cleavage of the Ga–As bond by H₃PO₄ in water for the Ga(OH)₂(H₂O)-AsH₂ cluster model of GaAs, 2 further explicit waters, etchant at 1 mol/L, a path on which the metal first binds the new group; LC-ωPBE-D3(BJ)/SMD//B3LYP-D4 (remark: this method missed its lab check; the change with temperature is unreliable; the metal has fewer neighbors than in many solids, so may react far more easily than its film; the metal may hold too few waters; ωB97M-V's barriers on metals are below measured ones); decadic logarithm of the Eyring–Polanyi rate per bond in s⁻¹ at 80 °C with etchant at 1 mol dm⁻³: 5.4; decadic logarithm of the Eyring–Polanyi rate per bond in s⁻¹ at 160 °C with etchant at 1 mol dm⁻³: 6.9
Pt(MeCp)Me3 adsorbed on hydroxylated α-Al2O3(0001), with 15.3 bridging OH per nm², coverage 0.73 per nm², intact; rev-vdW-DF2//r²SCAN+rVV10 (remark: not checked against measurements); energy of adsorption, negative when adsorption is favorable: -0.66 eV
gaseous TaCl5(PMe3)⁻, doublet, anion of: pentachloro(trimethylphosphine)tantalum; ωB97X-D3(BJ); highest Cl Hirshfeld spin population: 0.07; trimethylphosphine ligand spin population (Hirshfeld analysis): 0.06
non-crystalline In-Ga oxide of metal composition In:Ga = 3:1, O atom (bonded to 4 In at 2.10 to 2.24 Å), defect-free, quenched sample 4; r²SCAN with semicore states (remark: such values missed their lab check; a learned potential made the glass); oxygen-17 quadrupolar coupling C_Q: -1.96 MHz